DFT results

* orthorhombic ErPtAl (Pnma): r2SCAN second-order elastic constant C11 177 GPa, second-order elastic constant C12 92.4 GPa, second-order elastic constant C13 98.7 GPa, second-order elastic constant C22 203 GPa, second-order elastic constant C23 100 GPa, second-order elastic constant C33 185 GPa
* orthorhombic CaPtSn2 (Cmcm): r2SCAN second-order elastic constant C44 17.0 GPa, second-order elastic constant C55 56.2 GPa, second-order elastic constant C66 28.0 GPa
* Y12SnSi4S28 (P1): r2SCAN second-order elastic constant C24 -0.4 GPa, second-order elastic constant C25 -0.1 GPa, second-order elastic constant C26 -0.1 GPa, second-order elastic constant C34 -3.3 GPa, second-order elastic constant C35 -0.2 GPa, second-order elastic constant C36 -2.1 GPa
* monoclinic DyMoO4F (P2_1/c): r2SCAN second-order elastic constant C44 37.3 GPa, second-order elastic constant C55 43.1 GPa, second-order elastic constant C66 40.2 GPa, second-order elastic constant C15 -2.8 GPa, second-order elastic constant C25 4.1 GPa, second-order elastic constant C35 -12.5 GPa